Task: estimate the r2SCAN result for tetragonal Cu₃InS₄ [I4̄2m].
Answer: bulk modulus 82 GPa

Q: What does r2SCAN give for MnPd14Sn [P4/mmm]?
A: The bulk modulus is 175 GPa.